Simulation summary

Formula	Space group	Theory	Result
SrCaMnTe3	Cmcm	r2SCAN+rVV10	abs(m_spin) on Mn (SOC) 4.26 μB
Fe2SbCl8	C2/m	r2SCAN+U+rVV10	abs(m_spin) on Fe (SOC) 3.59 μB